DFT results

crystal & symmetry & case & method & remark & work function [eV] \\
\hline
Hf$_3$N$_5$Zr$_2$ (010) surface & Immm & 4.5 Å thick layer & LDA & - & 2.48 \\
FeB-type SiTi (010) surface & Pnma & 7.3 Å thick layer & PBE & - & 3.95 \\
FePdSi2 & P21 & (001) surface, 9.3 Å film & r²SCAN & doubtful & 4.69 \\
Cu$_2$Sb$_2$Sr (100) surface & P4/nmm & 9.0 Å thick layer & r²SCAN & - & 4.08 \\
N$_2$TiV (110) surface & P4/mmm & 6.2 Å thick layer & PBEsol & - & 3.40 \\
MoW$_6$ (11$\bar{2}$0) surface & R$\bar{3}$ & 11.9 Å thick layer & PBE & - & 4.40 \\
Cu$_3$Sn (0001) surface & P6$_3$/mmc & 4.2 Å thick layer & r2SCAN+SOC & doubtful: the k-mesh, or the interpolation on it, may be too coarse & 4.48 \\
Ir$_3$Rh (100) surface & I4/mmm & 3.8 Å thick layer & PBE & - & 5.62 \\